Simulation summary

SCAN predicts that MnFePt6 (space group P4/mmm) has a net spin moment of 1.16 μB/atom. PBE predicts that Ba3Si6N2O12 (space group P-3, trigonal) has a harmonic mean of the directional hole effective masses of 1.880 m_0. rev-vdW-DF2 gives Al3B5N8 (space group Imm2, orthorhombic) (at 1.5 GPa) (remark: doubtful) a harmonic mean of the directional hole effective masses of 1.149 m_0. LDA predicts that ZrSiO4 (space group I-4m2, tetragonal) has a harmonic mean of the directional hole effective masses of 6.915 m_0.